First-principles data

CuBO₂ [I4̄m2, #119], temperature: 300 by Boltzmann equation in r2SCAN -> isotropic average of the lattice thermal conductivity tensor at room temperature (Boltzmann transport, r2SCAN meta-GGA) 99.29 W m-1 K-1, κ_lat along the lowest-conductivity axis (T = 300 K, r²SCAN) 59.5 W m-1 K-1, ratio of κ_L in the most conductive direction to that in the least conductive at room temperature (Boltzmann transport, r²SCAN) 2.00, ⟨Γ/ω⟩ (phonon BTE, r2SCAN, 300 K) 0.65 %, Wigner coherence term as a fraction of the total lattice thermal conductivity at room temperature (r2SCAN, Boltzmann transport) 0.31 %
Te₈S [C2, #5] by r²SCAN -> shear modulus 9 GPa, Young's modulus E 23 GPa